the reactant complex of the gas-phase protolysis HfHF3 + H2 → HfH2F2 + HF, singlet by ωB97M-V//ωB97X-D3(BJ) (remark: not checked against measurements) → H_rel (298 K, separated reactants as zero) -2.5 kJ/mol
product complex of the gas-phase ligand exchange Sc(N(CH3)2)3 + Zn(C2H5)2 → Sc(N(CH3)2)2(C2H5) + Zn(N(CH3)2)(C2H5), total electron spin 0 by r2SCAN-D4//ωB97X-D3(BJ) (remark: not checked against measurements) → H_rel (298 K, separated reactants as zero) -123.4 kJ/mol
pre-reaction complex for the gas-phase abstraction reaction Zn(CH3)2 + NH2 → Zn(CH2)(CH3) + NH3, S = 1/2 by PW6B95-D3(BJ)//ωB97X-D3(BJ) (remark: not checked against measurements) → H_rel (298 K, separated reactants as zero) -54.5 kJ/mol
an intermediate of the gas-phase reaction Ru(C2H5)Cp(CO)2 + Si(OH)(OSiH3)3 → Ru(C2H5)(OH)(CO)2 + Si(OSiH3)3(cyclo[CHCHCHCHCH]), singlet, with both the old and the new bonds; second reactant: a molecular model of a lone silanol; surface modeled: silica by r2SCAN-D4//ωB97X-D3(BJ) (remark: not checked against measurements) → H_rel (298 K, separated reactants as zero) 113.7 kJ/mol
intermediate of the gas-phase ligand exchange ScCp2Cl + AlCl3 → ScCpCl2 + AlCpCl2, singlet state, after bond formation but before bond cleavage by r2SCAN-D4//ωB97X-D3(BJ) (remark: not checked against measurements) → H_rel (298 K, separated reactants as zero) -83.2 kJ/mol
the reactant complex of the gas-phase silylation Ni(dmap)2 + SiH2Cl2 → Ni(SiHCl2)(dmap) + Hdmap, singlet; Hdmap: 1-dimethylamino-2-propanol, dmap: 1-dimethylamino-2-propoxide by r2SCAN-D4//ωB97X-D3(BJ) (remark: not checked against measurements; spin-contaminated) → H_rel (298 K, separated reactants as zero) -34.1 kJ/mol
encounter complex of TaI5 and CH3CH(CH3)OH in the gas-phase protolysis yielding Ta(CH3CH(CH3)O)I4 and HI, total electron spin 0 by PW6B95-D3(BJ)//ωB97X-D3(BJ) (remark: not checked against measurements) → H_rel (298 K, separated reactants as zero) -86.3 kJ/mol
reactant adduct in the vapor-phase protolysis step Al(C2H5)2F + HF → Al(C2H5)F2 + C2H6, total electron spin 0 by PW6B95-D3(BJ)//ωB97X-D3(BJ) (remark: not checked against measurements) → H_rel (298 K, separated reactants as zero) -47.7 kJ/mol
reactant complex of the gas-phase addition Mo((CH3)3CN)2Cl2 + CH3OH → Mo((CH3)3CNH)((CH3)3CN)(CH3O)Cl2, total electron spin 0 by PBE0-D3(BJ)//ωB97X-D3(BJ) (remark: not checked against measurements) → H_rel (298 K, separated reactants as zero) -44.4 kJ/mol
reactant adduct in the vapor-phase protolysis step AlH(CH3)2 + PH3 → AlH(CH3)(PH2) + CH4, total electron spin 0 by ωB97M-V//ωB97X-D3(BJ) (remark: not checked against measurements) → H_rel (298 K, separated reactants as zero) -42.0 kJ/mol
reactant adduct in the vapor-phase protolysis step PtF6 + N2H4 → Pt(NH2NH)F5 + HF, S = 1 by r2SCAN-D4//ωB97X-D3(BJ) (remark: not checked against measurements; strong spin-orbit coupling is left out) → H_rel (298 K, separated reactants as zero) -280.5 kJ/mol
GaClF2···SiF(CH3)3 product complex formed by gas-phase ligand exchange between GaF3 and SiCl(CH3)3, total electron spin 0 by r2SCAN-D4//ωB97X-D3(BJ) (remark: not checked against measurements) → H_rel (298 K, separated reactants as zero) -157.6 kJ/mol
reactant complex of the gas-phase protolysis TaH3Cp2 + HCl → TaH3CpCl + CpH, total electron spin 0 by r2SCAN-D4//ωB97X-D3(BJ) (remark: not checked against measurements) → H_rel (298 K, separated reactants as zero) -33.8 kJ/mol
product complex of the gas-phase ligand exchange Cu(iPr-amd) + AlI3 → CuI + Al(iPr-amd)I2, singlet; iPr-amd: N,N'-diisopropylacetamidinate by PBE0-D3(BJ)//ωB97X-D3(BJ) (remark: not checked against measurements) → H_rel (298 K, separated reactants as zero) -354.0 kJ/mol
intermediate of the gas-phase oxidative addition Ru(acac)2(CO) + HI → RuH(acac)2I(CO), singlet, with both the old and the new bonds; acac: acetylacetonate by PBE0-D3(BJ)//ωB97X-D3(BJ) (remark: not checked against measurements) → H_rel (298 K, separated reactants as zero) -41.9 kJ/mol
product complex of the gas-phase protolysis Pt(CH3)3Cp + CH3OH → Pt(CH3O)(CH3)3 + CpH, total electron spin 0 by PW6B95-D3(BJ)//ωB97X-D3(BJ) (remark: not checked against measurements) → H_rel (298 K, separated reactants as zero) 75.1 kJ/mol
the product complex of the gas-phase ligand exchange AlHCl2 + AlH3 → AlH2Cl + AlH2Cl, singlet by r2SCAN-D4//ωB97X-D3(BJ) (remark: not checked against measurements) → H_rel (298 K, separated reactants as zero) -136.6 kJ/mol
prereaction complex for the ligand exchange IrCl3(g) + SiH2I2(g) → IrCl2I(g) + SiH2ClI(g), S = 1 by PW6B95-D3(BJ)//ωB97X-D3(BJ) (remark: not checked against measurements; strong spin-orbit coupling is left out) → H_rel (298 K, separated reactants as zero) -120.4 kJ/mol
HfH2(CH3O)2···SiH3OCH3 product complex formed by gas-phase ligand exchange between HfH(CH3O)3 and SiH4, total electron spin 0 by r2SCAN-D4//ωB97X-D3(BJ) (remark: not checked against measurements) → H_rel (298 K, separated reactants as zero) 34.6 kJ/mol
reactant adduct in the vapor-phase protolysis step Rh(OH)Cl2 + H2O → Rh(OH)2Cl + HCl, total electron spin 0 by PBE0-D3(BJ)//ωB97X-D3(BJ) (remark: not checked against measurements; a ground state's spin is unsure) → H_rel (298 K, separated reactants as zero) -84.9 kJ/mol
intermediate complex in the ligand exchange In(C2H5)2Cl + Zn(C2H5)2 → In(C2H5)3 + Zn(C2H5)Cl in the gas phase, 2S+1 = 1, bonds present: old and new, off-path structure by PW6B95-D3(BJ)//ωB97X-D3(BJ) (remark: not checked against measurements) → H_rel (298 K, separated reactants as zero) -59.2 kJ/mol
the reactant complex of the gas-phase oxidative addition CuCp + SiH2Cl2 → CuH(SiHCl2)Cp, singlet by ωB97M-V//ωB97X-D3(BJ) (remark: not checked against measurements) → H_rel (298 K, separated reactants as zero) -72.9 kJ/mol
reactant complex of the gas-phase protolysis YCp3 + N2H4 → Y(NH2NH)Cp2 + CpH, total electron spin 0 by PW6B95-D3(BJ)//ωB97X-D3(BJ) (remark: not checked against measurements) → H_rel (298 K, separated reactants as zero) -84.1 kJ/mol
reactant complex for gas-phase abstraction from AlH(CH3)2 by atomic bromine to give Al(CH3)2 and HBr, S = 1/2 by PBE0-D3(BJ)//ωB97X-D3(BJ) (remark: not checked against measurements) → H_rel (298 K, separated reactants as zero) -136.8 kJ/mol